{"compound": "SnCaK2O4", "space_group": "P2/m", "system": "neutral Ca antisite on the Sn site (Ca(Sn)), 32-atom cell", "method": "PBEsol", "calculated widest gap in the density of states around E_F [eV]": 2.623, "calculated highest occupied to lowest unoccupied eigenvalue gap [eV]": 0.000}
{"compound": "NiMoAs(10-10) slab", "space_group": "P-62m", "system": "5.2 Å film", "method": "PBEsol+DMFT", "largest paramagnetic-state d-shell local moment at long times [Bohr magnetons]": 0.445, "largest unscreened (instantaneous) d-shell local moment [Bohr magnetons]": 1.882, "mass enhancement m*/m": 1.333}